DFT results

With HSE06, we obtain for Cu2AuBr4 [P-42m] a calculated electronic band gap of 0.00 eV.